DFT results

(11-20) rhombohedral PtNiO2 surface [R-3m], 8.5 Å film by DFT-PBEsol (remark: not the ground state) => mean density of states in a window of roughly ±0.2 eV centred on E_F 0.631 states/eV per atom, spin polarisation of the electronic states near the Fermi level 36.51 %, largest on-site spin moment 0.957 μ_B
orthorhombic SrCuO2, Ag incorporated on the Sr sublattice (Ag_Sr), 1 in 8 by r2SCAN+D3(BJ)-ATM => ΔE_sub 5.83 eV
trigonal Mo3VS5Se3 [P3m1], neutral Se-site vacancy (v_Se) (site 2 of 3), 36-atom cell by r2SCAN+D3(BJ) => mean outward displacement of first-shell atoms from the defect site -0.030 Å, maximum host-atom displacement Δr_max 0.049 Å
monoclinic ZrSn2S5Se [Cm] by HISS => electron effective mass m* 0.86 m₀
monoclinic TiMo6Al [C2/m], neutral Mo-site vacancy (V_Mo) (next to 1 Al, 10 Mo and 3 Ti), 24-atom cell by DFT-PBEsol => mean density of states in a window of roughly ±0.4 eV centred on E_F 0.848 states/eV per atom
orthorhombic NiZn6 [Cmcm], neutral Zn-site vacancy (V_Zn) (next to 2 Ni and 7 Zn), 28-atom cell, Ni-rich by r2SCAN+rVV10 => formation energy E_f 1.25 eV
tetragonal V2CoGa [P4/mmm], neutral antisite Co on the Ga sublattice (Co_Ga), 32-atom cell, from the pure elements by DFT-HSE06 (remark: doubtful: it includes the strain energy of another functional's geometry) => formation energy E_f 0.93 eV
Pt4GaSn [P4/mmm], (101) surface, 13.7 Å film by r2SCAN+SOC (remark: doubtful) => mean density of states in a window of roughly ±0.2 eV centred on E_F 0.429 states/eV per atom